{"compound": "clean TiN(100)", "system": "bis(ethylcyclopentadienyl)ruthenium adsorbed on a full inhibitor layer of ethanethiol (bound by EtSH → C2H5S* + ½ H2; 5.0 per nm²), less one molecule per cell,, 1.78 nm² surface unit cell", "method": "r2SCAN+rVV10", "remark": "not checked against measurements", "ΔE_ads for the molecularly adsorbed state (negative = stable) [eV]": -0.97}
{"compound": "aminated monoclinic HfO2(001) with 3.8 × 10¹⁴ cm⁻² bridging NH2 and 3.8 × 10¹⁴ cm⁻² bridging OH", "system": "reaction N-H* + MoO2Cl2 → N-MoO2Cl* + HCl at a full inhibitor layer of aniline (bound by aniline + NH2* → C6H6N* + NH3; 3.8 per nm²), less one molecule per cell,, 1.06 nm² surface unit cell", "method": "rev-vdW-DF2//r2SCAN+rVV10", "remark": "not checked against measurements; the slab has a lower form", "reaction energy with the products still adsorbed, referenced to the separated reactants [eV]": -0.69, "reaction energy from the separated reactants to the separated products [eV]": -0.13}